First-principles data

Formula; Symmetry; System; Method; Remark; Result
amorphous In-Ga-Zn oxide (In:Ga:Zn = 5:1:3); -; "In atom (neighbours O at 2.00, 2.15, 2.19, 2.20 and 2.26 Å; nearest metal Zn at 2.92 Å; 2.2 Å from the defect) at an O vacancy (charge +1; the missing O was bonded to 3 In and 1 Zn; nearest metals Zn at 1.8 Å, In at 2.2 Å, In at 2.3 Å, In at 2.5 Å and In at 3.6 Å)"; LAK on r2SCAN geometries; "a learned potential made the glass; it may ionize in a larger cell; this form is never the stable one in HSE06"; "s-projected atomic spin population (PAW sphere) 0.018 electrons; α minus β p-electron population in the atom's PAW sphere 0.026 electrons; d-orbital spin population in the atom's PAW sphere 0.012 electrons"
clean W(110); -; ordered monolayer of the phosphonic acid C8H19O3P (R-PO(OH)2 → RPO3* + H2, R = octyl), 4.72 molecules per nm², 1 per cell; rev-vdW-DF2; "this kind of calculation missed its lab check; such changes were mostly too negative"; Φ_coated − Φ_uncoated -1.74 eV
Si3H8* → SiH3SiH2* + SiH3* on the Si-terminated ZrSi2(021) surface (c < a < b); -; -; harmonic transition-state theory on optB88-vdW//rev-vdW-DF2; "the same calculation in rev-vdW-DF2 missed its lab check on barriers; a pose with a barely broken bond is lower; the saddle is mainly another motion than the bond's breaking"; "log10(kf/s⁻¹) at 200 °C 10.3; log10(kf/s⁻¹) at 300 °C 10.6; log10(kf/s⁻¹) at 400 °C 10.8"
dichloro(tetramethylethylenediamine)cobalt adsorbed on bare Cu(111); -; coverage 1.14 per nm², intact; vdW-DF2; "the same calculation in r2SCAN+rVV10 missed its lab check; partly dissociated, with a bond stretched by over 18%; at best metastable, as a reacted form is lower in r2SCAN+rVV10"; E_ads (negative for stable adsorption) -0.95 eV
the gas-phase reaction ZnMe2(PMe3) → ZnMe2 + PMe3; -; -; ωB97M(2)//PBE0-D3(BJ); not checked against measurements; ΔH_diss(298 K) of the bond 25.6 kJ mol⁻¹
Ti(NH3)Br4* → Ti(NH2)Br4* + H* on N/Ti-terminated TiN(100); -; -; r2SCAN+rVV10//rev-vdW-DF2; "the same calculation in rev-vdW-DF2 missed its lab check; a much lower path may exist"; barrier height from the adsorbed reactant to the transition state 1.79 eV
RuO(C2H4)F3 on Ru(0001); -; -; optB88-vdW//rev-vdW-DF2; the same calculation in rev-vdW-DF2 missed its lab check; formation energy (reference states: Ru(s), CH4(g), HF(g), H2O(g), H2(g)) 1.17 eV
4H-SiC; P63mc; V on C's site, 4H polytype, quasi-cubic (k) C site, charge +3, V relaxed off the site, like an interstitial beside a vacancy, no free-carrier scattering, 1e20 defects/cm³; HSE06 (partly with r2SCAN force constants) + T-matrix and Boltzmann transport; "the same calculation in r2SCAN missed its lab check on dopants that give free carriers; the defect's scattering is probably a little low; from a small supercell, whose images affect the defect strongly"; "average phonon-defect scattering rate at 2 THz due to force-constant changes only 0.53 ns⁻¹; average phonon-defect scattering rate at 3 THz due to force-constant changes only 4.2 ns⁻¹; average phonon-defect scattering rate at 4 THz due to force-constant changes only 35 ns⁻¹; average phonon-defect scattering rate at 6 THz due to force-constant changes only 130 ns⁻¹; average phonon-defect scattering rate at 8 THz due to force-constant changes only 190 ns⁻¹; average phonon-defect scattering rate at 12 THz due to force-constant changes only 230 ns⁻¹"
P42/nmc tetragonal ZrO2 containing 3.12% lutetium and 3.12% tantalum on the metal sites; -; stress-free, one quasi-random Zr30LuTaO64 cell; DFT-HSE06; not checked against measurements; "shortest pseudocubic lattice parameter 5.076 Å; intermediate pseudocubic lattice parameter 5.079 Å; longest pseudocubic lattice parameter 5.206 Å"
Si0.5Ge0.5(100) with Si–OH and Ge–H on every dimer, alternating sides along the dimer row; -; adsorbed product of the step O-H* + MoO2Cl2 → O-MoO2Cl* + HCl, coverage 0.82 per nm²; r2SCAN on r2SCAN+rVV10 geometries; "one random arrangement of the alloy; the product may have lower forms"; vacuum-level shift upon adsorption (vs. the adsorbate-free surface) 0.38 eV
α-Al2O3; -; sulfur atom occupying an oxygen lattice site, charge 0, atom: O with 4 Al at 1.83 to 2.09 Å, 2.7 Å from the defect; PBEsol ΔSCF on r2SCAN geometries; such values missed their lab check; binding-energy shift of the O 1s photoemission peak from its position in the defect-free material -0.33 eV
GaN; -; defect pair of a silicon atom occupying a gallium lattice site and a hydrogen interstitial defect, charge 0, Cs symmetry, local vibrational mode: the highest of 11, mainly a stretch of Si-H; DFT-r2SCAN; -; "KE(defect H)/KE(mode) 0.97; vibration angle of the defect's H atom with respect to the c-axis 72 degrees"
amorphous InGaZnO4; -; "In atom (bonded to 5 O; 3.88 Å from the defect) at interstitial H (charge -1; as H on metal; nearest metals Ga at 1.6 Å, Zn at 1.8 Å, Ga at 2.9 Å, In at 3.0 Å and Ga at 3.2 Å)"; LAK on r2SCAN geometries; "such values missed their lab check, which had only other elements; a learned potential made the glass; usually not the lowest form at this charge"; QCC C_Q for In-115 264 MHz
O-site vacancy in amorphous quaternary In–Ga–Zn–O, In:Ga:Zn = 1:3:2; -; -; DD-PBE0; "a learned potential made the glass; not checked against measurements; in r2SCAN it would probably ionise first at most sites; a larger cell would probably lower r2SCAN's barrier at some sites"; standard deviation over sites of the lowest single-hop vacancy migration barrier, charge 0 0.45 eV
the gas-phase reaction PCl2Br → PCl2 + Br; -; -; a collision-limit estimate on ωB97M(2)//PBE0-D3(BJ); not checked against measurements; "upper limit of log10 k∞ (k∞ in s⁻¹) at 200 °C -11.8; upper limit of log10 k∞ (k∞ in s⁻¹) at 300 °C -6.9; upper limit of log10 k∞ (k∞ in s⁻¹) at 400 °C -3.4"
the gas-phase reaction GaH3(NH3) → GaH3 + NH3; -; -; a collision-limit estimate on r2SCAN-D4//PBE0-D3(BJ); not checked against measurements; "upper limit of log10 k∞ (k∞ in s⁻¹) at 200 °C 6.8; upper limit of log10 k∞ (k∞ in s⁻¹) at 300 °C 8.4; upper limit of log10 k∞ (k∞ in s⁻¹) at 400 °C 9.6"
Na + Te system (two neutral atoms in free space); -; lowest electronic state found, head-on collision, by centre-of-mass energy; scalar-relativistic MP2; not checked against measurements; "minimum interatomic separation R_min in a collision at 1000 eV 0.517 Å; minimum interatomic separation R_min in a collision at 3000 eV 0.3459 Å"
a-In-Zn-O (cation ratio In:Zn = 1:5); -; "H atom (neighbours Zn at 1.69 Å (which has 3 O), Zn at 1.76 Å (4 O); nearest O at 2.41 and 2.55 Å) at an O vacancy holding one H (charge 0; as H on metal; the missing O was bonded to 1 In and 2 Zn; nearest metals In at 1.7 Å, Zn at 2.2 Å, Zn at 2.5 Å, Zn at 2.6 Å and Zn at 3.1 Å)"; DFT-r2SCAN; "a learned potential made the glass; this form is never the stable one in HSE06"; s-projected atomic spin population (PAW sphere) 0.020 electrons
reaction of adsorbed Si2H6 with adsorbed Cl to give adsorbed SiH3SiH2 and adsorbed HCl on Rh(111) pre-covered with 6.0 Cl atoms per nm²; -; 1.01 nm² cell; harmonic transition-state theory on optB88-vdW//rev-vdW-DF2; "the same calculation in rev-vdW-DF2 missed its lab check on clean surfaces' barriers; a bond is so stretched that an adsorbate may be little more than its pieces; an adsorbed state may be short-lived; the path may rise further; only an estimate, as no saddle converged"; log10 of the reverse rate constant in s⁻¹ at 300 °C, per site at unit coverages -7.3
Si32P4O74 model of phosphosilicate glass with one phosphorus atom per eight silicon atoms; -; one CO molecule, at one cell's bottleneck, in a ring of 8 Si and 8 O atoms, centred 1.76 Å from the nearest atom of the undisturbed glass, closest contact C to O 2.41 Å; r2SCAN+rVV10; the glass is a bond-switching model; "diffusion jump length λ 5.1 Å; largest net atomic displacement in the glass network on barrier crossing 0.5 Å; activation energy for that single hop out of the shallower well (coarser computational settings) 0.98 eV; energy barrier for that single jump from its lower-energy side at coarser settings 1.09 eV"
P42/nmc tetragonal Hf0.5Zr0.5O2 containing 12.5% yttrium and 6.25% tungsten on the metal sites; -; stress-free, one quasi-random Hf13Zr13Y4W2O64 cell; DFT-r2SCAN; "the same calculation in r2SCAN+rVV10 missed its lab check; the tetragonal cell is distorted, and is tetragonal only on average"; "tr(ε^S)/3 (static, relative) 38.3; lowest principal static κ at fixed strain 21.0; intermediate principal component of the static permittivity tensor (clamped) 37.9; highest principal static relative permittivity at constant strain 56.0"
HfSiTe; P4/nmm; r2SCAN structure; DFT-r2SCAN; without dispersion, so weakly bound layers or chains may lie too far apart; "a-axis ρ₀λ figure of merit in the constant-mean-free-path approximation 19.5 ×10⁻¹⁶ Ω m²; product of bulk resistivity and electron mean free path for current along c, with constant mean free path 267 ×10⁻¹⁶ Ω m²; product of bulk resistivity and electron mean free path ρ0λ (constant λ, conductivity averaged over directions) 28.2 ×10⁻¹⁶ Ω m²"
missing O atom with N added, near the boundary of amorphous Al2O3 on amorphous InGaZnO4; -; 2.5 Å into the amorphous InGaZnO4 from interface 2; DFT-r2SCAN; "one site in one model; includes a wider rearrangement of the stack; not checked against measurements"; E_bind of N (isolated-atom reference, positive = stable against loss of the atom), EF at the amorphous InGaZnO4 CBM 5.03 eV
amorphous Ta2O5 with 4.7 OH/nm²; -; "reaction [C4H9S]* + Ru(EtCp)2 → EtCp* + [C4H9S]Ru(EtCp) (Ru(EtCp)2 = bis(ethylcyclopentadienyl)ruthenium) at a full inhibitor layer of butanethiol (bound by BuSH + OH* → C4H9S* + H2O; 3.1 per nm²), less one molecule per cell,, 1.27 nm² cell, gas at 10 Pa"; transition-state theory on HSE06-D3(BJ)//r2SCAN+rVV10; "not checked against measurements; from a constrained structure, not a true saddle; one patch of a glass that a learned potential made; the products lie above the transition state; the slab has a lower form; with estimated vibrations"; "log10(r_net / s⁻¹) per site at 150 °C, competing reactions neglected -18.1; log10(r_net / s⁻¹) per site at 250 °C, competing reactions neglected -12.6; log10(r_net / s⁻¹) per site at 350 °C, competing reactions neglected -10.7"